First-principles data

FePt2Ni (space group Cmmm) by DFT (PBE) -> total magnetic moment per atom 0.00 μB/atom
SnCdO2 (space group P4mm), at 6 GPa by r2SCAN+rVV10 (remark: doubtful: the gap is so narrow that the bands may be inverted) -> hole effective mass mh* harmonically averaged over directions 0.610 m_0
Sn2GeSiO8 (space group P2/m), +1.5% biaxial strain in the (001) plane by DFT (PBEsol) -> lattice parameter along the a axis 4.613 Å, lattice constant b 3.054 Å, length of lattice vector c 8.950 Å, crystallographic density Dx 6.141 g cm⁻³, mean NN distance 1.890 Å, minimum first-shell coordination distance d_min of O 1.753 Å
hexagonal Cs2 Se1 (space group P6_3/mmc, #194) by GW (G0W0 from PBEsol) -> calculated minimum direct energy gap 3.152 eV
monoclinic Cd1 Mn1 Te2 (space group Cm, #8), [100], [010] shear strain component = +0.75% by RPBE -> highest spin moment of any atom 4.059 μB
cubic K2SiF6, +0.8% [001] uniaxial strain by PBE+D3 -> strain energy -0.139 meV atom⁻¹, uniaxial normal stress (compression negative) 0.179 GPa
rhombohedral ordered Hg0.5Cd0.5Se0.5Te0.5 (space group R3m, #160) by HSE06 hybrid DFT -> calculated band gap Eg 0.42 eV
MgZnAsF (space group P3m1), at 4 GPa by PBE+D3(BJ)-ATM -> calculated minimum direct energy gap 0.990 eV
hexagonal Ga1 Ti2 (space group P6_3/mmc, #194) by DFT-LDA -> density of electronic states g(E) within roughly 0.2 eV on either side of the Fermi level 1.213 states/eV per atom
trigonal Lu1 O3 Y1 (space group P3m1, #156), biaxially strained by -1% in the (11-20) plane by PET-MAD-S 1.6 (machine-learned potential) -> strain energy 1.621 meV atom⁻¹, average in-plane normal stress (+ tensile, − compressive) -2.015 GPa
Pt3 S2 Se6 Sn1, atomically thin sheet by DFT (PBE) -> calculated minimum direct energy gap 1.089 eV
NbWMo (space group P3m1), at 4 GPa by rSCAN -> density of electronic states g(E) within roughly 0.2 eV on either side of the Fermi level 0.465 states/eV per atom, mean Fermi speed 8.167 10⁵ m/s
hexagonal As2 B1 Ga1 (space group P-6m2, #187) by rVV10 -> formation energy 0.65 eV atom⁻¹
orthorhombic ordered Ta0.5Nb0.5Si0.5Ge0.5 (space group Pmm2, #25) by DFT (PBEsol) -> volume 16.1 Å³/atom
tetragonal Co2 Si2 Zr1 (space group I4/mmm, #139), -0.75% [110] uniaxial strain by DFT (PBEsol) -> ⟨ε⊥⟩ 0.168 %
S1 Sb2 Te2, atomically thin sheet by HSE06@PBE -> calculated minimum direct energy gap 1.215 eV